Simulation summary

r²SCAN predicts that the C-F pair (interstitial C and F on Cu's site) in Cu (Fm-3m) (108-site supercell, 3.57 Å apart, sharing 1 host neighbour, C beside 6 Cu) has a displacement of F from the ideal lattice site of 0.54 Å.